Computed values

Si dangling bond (backed by three N) with added Cl near the interface of SiO2 on Si3N4 (model 2), 2.3 Å deep in a-Si3N4, measured from interface 1 / HISS (remark: one site in one model; shallow levels aren't counted; a lower structure may be missing) / Fermi-level-independent charge state in the band gap of amorphous Si3N4: 0.00 e